At the r2SCAN+rVV10 level, the band of the Hf-O stretch of OH bonded to Hf (one mode per cell) at the reacting site after the step O-HfCl3* + H2O → O-HfCl2(OH)* + HCl (earlier: HfCl4 binds at O-H and loses Cl as HCl) on alpha-cristobalite SiO2 (101) surface carrying 4.9 × 10¹⁴ single silanols/cm² (1.6 nm² per periodic cell) (remark: the product may have lower forms) shows an average interatomic distance in the bonds that stretch of 1.992 Å and a Cartesian spring constant between the bonded atoms along the internuclear axis of 16.7 eV/Å².
At the r2SCAN+rVV10 level, the band of the O-H stretch of OH bonded to Si (one mode per cell) at the reacting site after the step O-H* + MoO2Cl2 → O-MoO2Cl* + HCl on Si(100)-(2×1) with 0.5 ML OH and 0.5 ML H (one of each on every dimer, OH all on one side of the row) (1.2 nm² per periodic cell) (remark: the product may have lower forms) shows an average interatomic distance in the bonds that stretch of 0.963 Å and a Cartesian spring constant between the bonded atoms along the internuclear axis of 49.1 eV/Å².